Calculated properties

transition-state theory on PBEsol predicts that a lone copper adatom at an A step on Cu(111) whose edge has cobalt in every second site (remark: the same calculation in r2SCAN+rVV10 missed its lab check on barriers; the added element's arrangement is assumed; the prefactor is assumed, and may be tenfold off) has a per-path rate constant for interlayer exchange down the step at 25 °C of 190000 s⁻¹, a per-path rate constant for interlayer exchange down the step at 100 °C of 4.8e+06 s⁻¹, a per-path rate constant for interlayer exchange down the step at 250 °C of 2e+08 s⁻¹ and a per-path rate constant for interlayer exchange down the step at 400 °C of 1.5e+09 s⁻¹. transition-state theory on r2SCAN+rVV10 predicts that a single Al adatom at a B step (with a triangular microfacet), with Si in every second site of its edge, of Al(111) (remark: this method missed its lab check on barriers; the added element's arrangement is assumed; the prefactor is assumed, and may be tenfold off; only a scale, as the barrier is under 3 kT) has a per-path rate constant for interlayer exchange down the step at 100 °C of 2.8e+11 s⁻¹, a per-path rate constant for interlayer exchange down the step at 250 °C of 6.1e+11 s⁻¹ and a per-path rate constant for interlayer exchange down the step at 400 °C of 9.3e+11 s⁻¹. transition-state theory on PBEsol predicts that a single Ru adatom at a B step (with a triangular microfacet) of Rh(111) (remark: the same calculation in r2SCAN+rVV10 missed its lab check on barriers; the adatom is metastable, as it's lower once it enters or rearranges the surface; functionals disagree on its spin; the prefactor is assumed, and may be tenfold off; only a scale, as the barrier is under 3 kT) has a per-path rate constant for interlayer exchange down the step at 100 °C of 1.7e+11 s⁻¹, a per-path rate constant for interlayer exchange down the step at 250 °C of 3.7e+11 s⁻¹ and a per-path rate constant for interlayer exchange down the step at 400 °C of 5.8e+11 s⁻¹. transition-state theory on PBEsol with r2SCAN+rVV10's prefactor predicts that a single Ir adatom at an Ge-substituted B-type step of Ir(111), with every second edge atom replaced by Ge (remark: the same calculation in r2SCAN+rVV10 missed its lab check on barriers; the adatom is metastable, as it's lower once it enters or rearranges the surface; the added element's arrangement is assumed; the prefactor is assumed, and may be tenfold off; only a scale, as the barrier is under 3 kT) has a per-path rate constant for interlayer exchange down the step at 250 °C of 1.4e+11 s⁻¹ and a per-path rate constant for interlayer exchange down the step at 400 °C of 2.6e+11 s⁻¹. transition-state theory on PBEsol with r2SCAN+rVV10's prefactor gives a single Ti atom adsorbed at a close-packed step of Mo(110) (remark: the same calculation in r2SCAN+rVV10 missed its lab check on barriers; the prefactor is assumed, and may be tenfold off) a per-path rate constant for interlayer exchange down the step at 25 °C of 0.25 s⁻¹, a per-path rate constant for interlayer exchange down the step at 100 °C of 110 s⁻¹, a per-path rate constant for interlayer exchange down the step at 250 °C of 110000 s⁻¹ and a per-path rate constant for interlayer exchange down the step at 400 °C of 4.9e+06 s⁻¹.